{"formula": "Y4NiSe3", "sg": "Cmmm, #65", "xc": "DFT-r2SCAN", "states at the Fermi level per eV per atom of its element (Y 4d)": 0.73, "states at the Fermi level per eV per atom of its element (Ni 3d)": 0.37, "states at the Fermi level per eV per atom of its element (Se 4p)": 0.061}
{"formula": "GdLuCu2O2Te2", "sg": "P4mm, #99", "xc": "DFT-r2SCAN", "field gradient Vzz (Gd) [×10²¹ V/m²]": 13.7, "field gradient's asymmetry (Gd)": 0.00, "quadrupole coupling size (Gd) [MHz]": 422, "highest NQR line (Gd) [MHz]": 211, "field gradient Vzz (Lu) [×10²¹ V/m²]": 25.4, "field gradient's asymmetry (Lu)": 0.00}
{"formula": "Zn2SnS4", "sg": "I-42m, #121", "xc": "DFT-r2SCAN", "electron effective mass [m_e]": 0.30}
{"formula": "CsCu(SO4)2", "sg": "P-1", "xc": "DFT-r2SCAN", "volume [Å³/atom]": 15.1}
{"formula": "Na2CeThTe4", "sg": "P2/m, #10", "xc": "r2SCAN+rVV10", "states at the Fermi level per eV per atom of its element (Ce 5d)": 0.85, "states at the Fermi level per eV per atom of its element (Ce 4f)": 1.94, "states at the Fermi level per eV per atom of its element (Th 6d)": 1.73, "states at the Fermi level per eV per atom of its element (Th 5f)": 0.32, "states at the Fermi level per eV per atom of its element (Te 5s)": 0.004, "states at the Fermi level per eV per atom of its element (Te 5p)": 0.085}
{"formula": "C4H12FeN10S4", "sg": "P-1, #2", "xc": "DFT-HSE06", "calculated band gap [eV]": 3.90}
{"formula": "La2Rh5Zn2Bi", "sg": "P4/mbm, #127", "xc": "DFT-r2SCAN", "nearest neighbours (Rh–Zn) [Å]": 2.50, "nearest neighbours (La–Zn) [Å]": 2.84, "nearest neighbours (Rh–Bi) [Å]": 2.90}
{"formula": "Sr3Th2ZrP6", "sg": "C2/m, #12", "xc": "r2SCAN+rVV10 shifted to the HSE06 gap", "refractive index at long wavelengths": 3.54, "electronic permittivity": 12.5, "refractive index at 589 nm": 3.71, "birefringence at long wavelengths": 0.336, "birefringence at 589 nm": 0.880, "onset of direct absorption at 1 per μm [eV]": 1.01}
{"formula": "Cs4KH3F2", "sg": "Immm, #71", "xc": "r2SCAN+SOC", "valence spin splitting [meV]": 0.00, "valence spin splitting coefficient α [eV Å]": 0.00, "conduction spin splitting [meV]": 0.00, "conduction spin splitting coefficient α [eV Å]": 0.00}
{"formula": "La3Y3MgS8", "sg": "R-3m", "xc": "DFT-r2SCAN", "electrons per atom (filled shells, La 5d)": 2.0, "electrons per atom (filled shells, La 4f)": 0.2, "band centre from the Fermi level (filled shells, La 4f) [eV]": -3.00, "electrons per atom (filled shells, Y 4d)": 2.0, "electrons per atom (filled shells, S 3p)": 4.7, "band centre from the Fermi level (filled shells, S 3p) [eV]": -4.52}
{"formula": "Bi6Ti3TeO18", "sg": "P1", "xc": "DFT-r2SCAN", "energy above hull [meV/atom]": 0.0, "cohesive energy [eV/atom]": 4.86, "density [g/cm³]": 8.20, "formation energy with spin-orbit coupling [eV/atom]": -1.860}
{"formula": "KMgAlBr6", "sg": "P-31c", "xc": "DFT-r2SCAN", "r2SCAN gap without the coupling [eV]": 4.52}